Calculated properties

At the r2SCAN+D4 level, Bi4O4Se3 in I4mm shows a ΔEf of -0.61 eV/atom.